First-principles data

GGA-PBE gives Al₂B₃N₅ (Cm, No. 8) ((001) plane strained biaxially by -1.5%) a longest distance from N to its first shell of neighbours of 1.491 Å and a strain normal to the (001) plane of 0.400 %.
GGA-PBEsol predicts that the cesium indium oxide CsInO₂ (P6₃/mmc, No. 194) (pressurized to 4 GPa) has a volume of 16.1 Å³ per atom.